Simulation summary

Crystal; System; Functional; Remark; Voronoi spin population of the atom [electrons]
Si; Si_i, charge +1, spin 1/2, about C3v symmetry, nucleus: Si with 5 Si at 2.35 to 2.52 Å, 2.52 Å from the atom with the most spin, mean of 3 alike; DD-PBE0 on HSE06 geometries; this charge is never the stable one; 0.032